Simulation summary

Task: estimate the DFT-LDA result for B3 ZnO.
Answer: bulk elastic modulus 163 GPa
In experiments on ZnO (4-coordinated), the bulk modulus is 142.6 GPa.

Q: What does DFT (PBEsol) give for Al2C3 [C2/m] (remark: doubtful: it relaxed to a cell whose proportions differ from the given one's by over 8%)?
A: The bulk elastic modulus is 168 GPa.

Task: estimate the PET-MAD-S 1.6 (machine-learned potential) result for cubic K3TlF4 [Pm-3m].
Answer: bulk elastic modulus 35 GPa

Task: estimate the DFT (PBEsol) result for cubic HfAuCuZn [F-43m].
Answer: bulk elastic modulus 152 GPa

Q: What does MACE-MPA-0 (machine-learned potential) give for tetragonal Sc3Pt2In [P4/mmm]?
A: The bulk elastic modulus is 97 GPa.

Q: What does DFT (PBEsol) give for D022 MoNi3?
A: The bulk elastic modulus is 260 GPa.

Q: What does DFT (PBEsol) give for tetragonal BaRhCoP2 [I-4m2]?
A: The bulk elastic modulus is 96 GPa.

Q: What does DFT (PBEsol) give for tetragonal Ti3Pd2Zn [P4mm]?
A: The bulk elastic modulus is 150 GPa.

Q: What does hybrid DFT (HSE06) give for NaScOsH6 [F-43m]?
A: The bulk elastic modulus is 82 GPa.

Q: What does MACE-MPA-0 (machine-learned potential) give for hexagonal ZrTaP [P-62m]?
A: The bulk elastic modulus is 201 GPa.

Task: estimate the hybrid DFT (HSE06) result for rhombohedral AgSbF6 [R-3].
Answer: bulk elastic modulus 4 GPa

Task: estimate the vdW-DF-cx result for rhombohedral CdYAsSe [R3m].
Answer: bulk elastic modulus 48 GPa